Calculated properties

At the r2SCAN+rVV10//rev-vdW-DF2 level, the Si2Cl6* → 2 SiCl3* step on TiSi2(111) (C54 phase, Si-terminated) at a precoverage of 8.8 CH3 per nm² (supercell area of 1.36 nm²) (remark: the same calculation in rev-vdW-DF2 missed its lab check on clean surfaces' barriers; the surface itself rearranges; the layer rearranges into a higher form than its reference, and a lower one may exist; may include a further rebuilding of the surface; only an estimate, as no saddle converged; the clean surface's value is doubtful) shows a ΔE_a,app (covered − clean), with gas-phase reference states of 3.55 eV.
At the optB88-vdW//rev-vdW-DF2 level, the reaction NH3* → NH2* + H* on Rh(111) precovered with 1.9 (EtCp) per nm² (1.57 nm² cell) (remark: the same calculation in rev-vdW-DF2 missed its lab check on clean surfaces' barriers; the clean surface's cell may differ in width) shows a ΔE_a,app (covered − clean), with gas-phase reference states of 0.16 eV.
According to rev-vdW-DF2, the reaction Ru(Me-amd)2(CO)2* → Ru(Me-amd)(CO)2* + Me-amd* on Ru(10-15) precovered with 5.9 Al per nm² (1.69 nm² cell, Me-amd: N,N'-dimethylacetamidinate) (remark: this method missed its lab check on clean surfaces' barriers; DFT didn't follow the whole path; it binds differently on the clean surface) has a ΔE_a,app (covered − clean), with gas-phase reference states of 1.43 eV.
According to optB88-vdW//rev-vdW-DF2, the reaction AlH3(N(CH3)3)* → AlH3* + N(CH3)3* on Al/Ni-terminated NiAl(110) precovered with 3.0 (EtCp) per nm² (supercell area of 1.64 nm²) (remark: the same calculation in rev-vdW-DF2 missed its lab check on clean surfaces' barriers; the layer rearranges into a higher form than its reference, and a lower one may exist; only an estimate, as no saddle converged; the clean surface's cell may differ in width; the clean surface's value is doubtful) has a ΔE_a,app (covered − clean), with gas-phase reference states of 0.59 eV.
According to RPBE//rev-vdW-DF2, the reaction SiH2Cl2* → SiH2Cl* + Cl* on Si-terminated TaSi2(10-12) precovered with 11.8 Si per nm² (1.53 nm² cell) (remark: it binds differently on the clean surface) has a ΔE_a,app (covered − clean), with gas-phase reference states of 0.86 eV.
According to rev-vdW-DF2, the reaction Si2H6* + F* → SiH3SiH2* + HF* on Si-terminated Mo3Si(110) precovered with 14.8 F per nm² (1.35 nm² cell) (remark: this method missed its lab check on clean surfaces' barriers; the layer has a lower arrangement that the search missed; the barrier may be too high, as the path starts above the reactants' lowest state; the surface itself rearranges; the layer rearranges into a higher form than its reference, and a lower one may exist; may include a further rebuilding of the surface; the clean surface was searched harder than the layer; it binds differently on the clean surface) has a ΔE_a,app (covered − clean), with gas-phase reference states of 2.73 eV.
According to rev-vdW-DF2, the Langmuir–Hinshelwood step IrCl(CO)3* + B* → Ir(CO)3* + BCl* on the (111) surface of Ir precovered with 21.3 B per nm² (supercell area of 1.03 nm²) (remark: this method missed its lab check on clean surfaces' barriers; the search may have missed a lower arrangement of the layer) has a ΔE_a,app (covered − clean), with gas-phase reference states of 1.75 eV.
At the optB88-vdW//rev-vdW-DF2 level, the reaction N2H4* → NH2NH* + H* on Mo(321) precovered with 2.4 (Cp) per nm² (1.67 nm² cell) (remark: the same calculation in rev-vdW-DF2 missed its lab check on clean surfaces' barriers; the layer has a lower arrangement that the search missed; the clean surface's cell may differ in width) shows a ΔE_a,app (covered − clean), with gas-phase reference states of 0.07 eV.